CrB-type ScSi [Cmcm], -2% uniaxial strain along [010] by GAM (remark: without LO-TO splitting) => ω_max(Γ) 487 cm⁻¹
ScGaAlN3 [I4mm, no. 107] by PET-OMAD-S (machine-learned potential) (remark: without LO-TO splitting) => ω_max(Γ) 702 cm⁻¹